Simulation summary

[r²SCAN] SrCu2ZnGa in Imm2: interband ε2 (3 eV) = 6.0, interband ε2 (5 eV) = 4.9
[r²SCAN] CaMgNi3B in P6/mmm: interband ε2 (3 eV) = 8.0, interband ε2 (5 eV) = 5.2
[r²SCAN] Zr6Tl2H in Fm-3m: interband ε2 (3 eV) = 11, interband ε2 (5 eV) = 6.4
[r²SCAN] Mg2Pd9Zn in P4/mmm: interband ε2 (3 eV) = 9.9, interband ε2 (5 eV) = 4.6